With r2SCAN+U, we obtain for Cr3W(PO4)6 in P1 a hole mass (at 17° from the normal to the ab plane) of 7.8 m_e, a hole mass (at 13° from a) of 20 m_e and a hole mass (at 23° from [1−1−1]) of 24 m_e. Calculations on KMnRhCl6 in P312 with r2SCAN+U+rVV10 yield an electron density of states mass of 8.6 m_e, an effective density of conduction states at 300 K of 6.3e+20 per cm³, a distance to the next conduction band of its spin of 0.05 eV, a distance to the conduction bottom of the other spin of 0.00 eV, a hole mass of 9.1 m_e and a hole density of states mass of 8.8 m_e. With HSE06 hybrid DFT, we obtain for C16H16Se2 in P2_1/c a computed band gap of 4.22 eV. With r2SCAN meta-GGA, we obtain for intermetallic NbRuRhPd in Pmmm a states at the Fermi level of 0.67 per eV per atom. With r2SCAN+rVV10, we obtain for C12H17NO3S in P-1 a mean Bader basin volume (C) of 9.9 Å³, a mean Bader basin volume (H) of 6.3 Å³, a mean Bader basin volume (O) of 17.6 Å³, a mean Bader basin volume (N) of 11.3 Å³ and a mean Bader basin volume (S) of 6.9 Å³. With r2SCAN meta-GGA, we obtain for intermetallic Y8MnIn3 in P6_3mc a mean Bader charge (Y) of 1.24 e, a mean Bader charge (Mn) of -2.68 e and a mean Bader charge (In) of -2.41 e. With r2SCAN meta-GGA, we obtain for SrPtGeO6 in P-31c a sizes of spin moments (with spin-orbit coupling, Pt) of 0.47 μB and a sizes of spin moments (with spin-orbit coupling, O) of 0.18 μB. With r2SCAN+rVV10, we obtain for C15H13NO5 in P1 a distance to the next valence band of 0.07 eV. Calculations on the sodium silver plutonium chloride NaAgPuCl5 in C2/c with r2SCAN+U yield a mean Bader basin volume (Na) of 10.7 Å³, a mean Bader basin volume (Ag) of 23.9 Å³, a mean Bader basin volume (Pu) of 20.6 Å³ and a mean Bader basin volume (Cl) of 34.7 Å³. With r2SCAN meta-GGA, we obtain for intermetallic TiPd4Zn2Sn in P4/mmm a unscreened plasma energy of free electrons of 4.95 eV, a least unscreened plasma energy over polarisations of 4.86 eV, a lowest plasmon of 12.61 eV, a plasmonic quality −ε1/ε2 at 633 nm of 0.15, a sunlight absorbed by an opaque piece of 41 % and a daylight through a 10 nm film of 24 %. Calculations on K3Pt2O4 in Cmcm with r2SCAN meta-GGA yield an electrons per atom (filled shells, K 3p) of 6.0, a band centre from the valence band top (filled shells, K 3p) of -13.64 eV, an electrons per atom (filled shells, Pt 5d) of 8.2, a band centre from the valence band top (filled shells, Pt 5d) of -2.91 eV, an electrons per atom (filled shells, O 2p) of 5.0 and a band centre from the valence band top (filled shells, O 2p) of -3.77 eV. With r2SCAN meta-GGA, we obtain for intermetallic Ti4Rh5Cu in P4/mmm a colour CIELAB (L*) of 76, a colour CIELAB (a*) of 1, a colour CIELAB (b*) of -2 and a colour CIELAB (C*) of 2. With r2SCAN+U, we obtain for LiMnHP2O7 in P-1 a field gradient Vzz (Li) of -0.137 ×10²¹ V/m², a field gradient's asymmetry (Li) of 0.33, a quadrupole coupling size (Li) of 0.133 MHz, a highest NQR line (Li) of 0.068 MHz, a field gradient Vzz (Mn) of -3.60 ×10²¹ V/m² and a field gradient's asymmetry (Mn) of 0.81. With r2SCAN meta-GGA, we obtain for intermetallic Ti11Au4Zn9 in Cmmm a magnetisation of 0.053 T and a spin polarisation at Fermi level of 12 %. With r2SCAN+rVV10, we obtain for the rubidium lithium gadolinium bromide Rb2LiGdBr6 in Fm-3m an energy of formation of -2.02 eV per atom. With r2SCAN meta-GGA, we obtain for the platinum silicide Pt2Si in P-62m a colour CIELAB (L*) of 81, a colour CIELAB (a*) of -2, a colour CIELAB (b*) of 3 and a colour CIELAB (C*) of 4.